V₃Cr₄ (R3̄, #148), Ti_Cr (next to 8 Cr), site fraction 1/16 / HSE06 (remark: doubtful: it relaxed to a cell whose proportions differ from the given one's by over 8%) / D(E) averaged from about 0.4 eV below to about 0.4 eV above EF: 0.648 states/eV per atom
Pt₆NbAl₈ (Cm, #8), pair arrangement: intermediate / PBEsol / D(E) averaged from about 0.4 eV below to about 0.4 eV above EF: 0.311 states/eV per atom / energy change ΔE on forming the pair from isolated defects: -0.799 eV
GeSbTe3, As substituting for Ge in a sheet, 25% As / r2SCAN (remark: doubtful) / D(E) averaged from about 0.4 eV below to about 0.4 eV above EF: 0.433 states/eV per atom
Zr₃Ti₃NiSb₂ (P31m, #157) / optPBE-vdW / D(E) averaged from about 0.4 eV below to about 0.4 eV above EF: 1.038 states/eV per atom
Sc8As3PTe3 (R-3m), neutral As-on-Te antisite, 30-atom cell / vdW-DF3-opt1 / D(E) averaged from about 0.4 eV below to about 0.4 eV above EF: 0.573 states/eV per atom
CrNi5P (P4/mmm), Se substituting for P, 1 in 4 / PBEsol / D(E) averaged from about 0.4 eV below to about 0.4 eV above EF: 0.891 states/eV per atom / spin polarization near EF: 57.26 % / net spin magnetisation per cell: 12.49 Bohr magnetons / largest on-site spin moment: 2.305 Bohr magnetons
IrNiCu2Al4 (Cmm2), neutral Ir-on-Cu antisite, 32-atom cell / AM05 / D(E) averaged from about 0.4 eV below to about 0.4 eV above EF: 0.223 states/eV per atom
SrAuZnSi₂ (I4̄m2, #119), neutral V_Au, calculated in a cell of 25 atoms / r2SCAN / D(E) averaged from about 0.4 eV below to about 0.4 eV above EF: 0.245 states/eV per atom
ZrTi₂C₃ (I4/mmm, #139), N_C (next to 2 Ti and 4 Zr), site fraction 1/15 / r2SCAN+SOC / D(E) averaged from about 0.4 eV below to about 0.4 eV above EF: 0.156 states/eV per atom
CoPtZn2 (Fm-3m), Ga substituting for Zn, 1 in 16 / HSE06 (remark: doubtful) / D(E) averaged from about 0.4 eV below to about 0.4 eV above EF: 0.290 states/eV per atom
TiTa2Nb3C3 (R3), neutral N interstitial, 36-atom cell / r2SCAN / D(E) averaged from about 0.4 eV below to about 0.4 eV above EF: 0.397 states/eV per atom
NbVF6 (Fm-3m), neutral V vacancy, 32-atom cell / r2SCAN (remark: not the ground state; doubtful: the run may have ended in a false, metastable or unconverged electronic or spin state) / D(E) averaged from about 0.4 eV below to about 0.4 eV above EF: 0.351 states/eV per atom / spin polarization near EF: -47.45 %
V₉Mo (C2/m, #12) / r2SCAN+SOC / D(E) averaged from about 0.4 eV below to about 0.4 eV above EF: 1.432 states/eV per atom
ordered Ta₀.₂₅Nb₀.₇₅C (Pm3̄m, #221) / LAK / D(E) averaged from about 0.4 eV below to about 0.4 eV above EF: 0.336 states/eV per atom
ScZr9In2 (P4/mmm), neutral Sc-on-In antisite, 24-atom cell / MS0 / D(E) averaged from about 0.4 eV below to about 0.4 eV above EF: 1.144 states/eV per atom
PtTe2 (P-3m1) / HSE12 / D(E) averaged from about 0.4 eV below to about 0.4 eV above EF: 0.251 states/eV per atom
TaSn₂SSe₅ (P3m1, #156), Ga_Sn (next to 6 Se), site fraction 1/8 / HSE06+D3(BJ) / D(E) averaged from about 0.4 eV below to about 0.4 eV above EF: 0.240 states/eV per atom
ScCo4Zn (F-43m), neutral Co-on-Sc antisite, 24-atom cell / HSE12s / D(E) averaged from about 0.4 eV below to about 0.4 eV above EF: 0.253 states/eV per atom / spin polarization near EF: 22.90 % / net spin magnetisation per cell: 29.81 Bohr magnetons / largest on-site spin moment: 2.351 Bohr magnetons
TaMoAs2 (P-3m1), Nb substituting for Mo, 1 in 9 / r2SCAN / D(E) averaged from about 0.4 eV below to about 0.4 eV above EF: 0.413 states/eV per atom
MgPd₂As (Pnma, #62), neutral V_Mg, calculated in a cell of 32 atoms / HSE06 / D(E) averaged from about 0.4 eV below to about 0.4 eV above EF: 0.288 states/eV per atom
La2Ni2GeAs (P-6m2), neutral Ge interstitial, 24-atom cell / HSEsol / D(E) averaged from about 0.4 eV below to about 0.4 eV above EF: 0.338 states/eV per atom
Pd₉AgBi₂ (P4/mmm, #123), neutral Oᵢ, calculated in a cell of 24 atoms / HSE06 / D(E) averaged from about 0.4 eV below to about 0.4 eV above EF: 0.418 states/eV per atom
Ti₃CrC₄ (R3̄m, #166), neutral V_C (next to 3 Cr and 3 Ti), calculated in a cell of 32 atoms / r2SCAN / D(E) averaged from about 0.4 eV below to about 0.4 eV above EF: 0.333 states/eV per atom / spin polarization near EF: 36.20 % / net spin magnetisation per cell: 6.743 Bohr magnetons / largest on-site spin moment: 1.877 Bohr magnetons
Mo₃Ru (Pm3̄n, #223), Cu_Ru, site fraction 1/8 / HISS / D(E) averaged from about 0.4 eV below to about 0.4 eV above EF: 0.753 states/eV per atom
Ca₂CuN₂ (I4/mmm, #139) / v2-sregTM / D(E) averaged from about 0.4 eV below to about 0.4 eV above EF: 0.613 states/eV per atom
Nb₂MoZn (P4/mmm, #123), Cu_Zn, 25% Cu doping / HSE06 / D(E) averaged from about 0.4 eV below to about 0.4 eV above EF: 0.432 states/eV per atom
B11 TiAg (P4/nmm), Sb substituting for Ti, 1 in 16 / SOGGA / D(E) averaged from about 0.4 eV below to about 0.4 eV above EF: 0.635 states/eV per atom
Ta₅Nb₂C₇ (R3̄m, #166), B_C (site 2 of 4), 14.3% B doping / r2SCAN / D(E) averaged from about 0.4 eV below to about 0.4 eV above EF: 0.312 states/eV per atom
hexagonal Ti₅Si₃, vanadium dopant on a titanium site (8-fold site), site fraction 1/30 / HISS / D(E) averaged from about 0.4 eV below to about 0.4 eV above EF: 0.370 states/eV per atom
TiRu3P2 (Pmc21), neutral Ru-on-P antisite (next to 8 Ru and 1 Ti), 24-atom cell / HSE06 / D(E) averaged from about 0.4 eV below to about 0.4 eV above EF: 0.286 states/eV per atom
Ba₂YPdO₆ (Fm3̄m, #225), Zr_Y, site fraction 1/4 / HSE06 (remark: doubtful: the cells may be in different spin or electronic states, so their differences needn't come from the stated change) / D(E) averaged from about 0.4 eV below to about 0.4 eV above EF: 0.457 states/eV per atom
β-CoAl / PBEsol / D(E) averaged from about 0.4 eV below to about 0.4 eV above EF: 0.502 states/eV per atom / arithmetic mean of the Voigt and Reuss shear moduli: 124.7 GPa / Young's modulus E in the Hill approximation: 308.1 GPa / stiffness matrix element C11: 316.2 GPa / stiffness matrix element C12: 133.2 GPa / stiffness matrix element C44: 153.3 GPa; vs measured: Young's modulus 300 GPa